Simulation summary

r²SCAN+rVV10 predicts that the (010) BaIn surface in Cmcm, no. 63 has a surface energy of 0.49 J/m².

r2SCAN meta-GGA gives the (100) ScNb₃O₉ surface in P2₁/m, no. 11 a surface energy of 0.47 J/m².

r2SCAN meta-GGA predicts that the (100) surface of Cu3VSe4 in P-43m (remark: may be polar) has a surface energy of 0.62 J/m².

r2SCAN meta-GGA predicts that the (001) surface of CaY2Te4 in P2/m has a surface energy of 0.42 J/m².